Calculated properties

With DFT-r2SCAN, we obtain for tetragonal AgPt3Ru2 [P4/mmm] a heat of formation of 0.04 eV atom⁻¹.
With DFT-PBEsol, we obtain for BeAg2SiS4 [I-42m] a heat of formation of -0.52 eV atom⁻¹.